DFT results

gas-phase reaction PtBr2 → PtBr + Br | PBE0-D3(BJ) (remark: spin-orbit coupling is treated only roughly) | d(Pt-Br) to the leaving ligand in the reactant 2.276 angstrom | Σ(Wiberg-Mayer bond orders) to the leaving ligand 0.97 | reciprocal of the compliance constant of the bond that breaks 277 N/m | Bader charge of the leaving ligand in the reactant -0.21 e | bond snapping energy (electronic, unrelaxed fragments) 325 kJ mol⁻¹